Calculations on hexagonal LiB (space group P6$_{3}$/mmc, no. 194) (+6.75% shear deformation between [0001] and [1$\bar{1}$00]) with PBEsol yield a density of states within about 0.2 eV of the Fermi energy of 0.143 states/eV per atom, a ΔE vs. the undeformed cell of 1.125 meV/atom and a shear stress τ of 0.477 GPa.
Calculations on tetragonal Sr$_{2}$TiNbO$_{6}$ (space group I4/m, no. 87) (+3% biaxial strain parallel to (001)) with PBEsol yield a density of states within about 0.2 eV of the Fermi energy of 0.230 states/eV per atom.